With PBEsol, we obtain for AlIn5As6 (Cm) (+2% uniaxial strain along [010], other dimensions held) a mean nearest-neighbour (NN) spacing of 2.572 Å, a minimum first-shell distance around In of 2.622 Å and a first-shell In bond distance (max.) of 2.673 Å.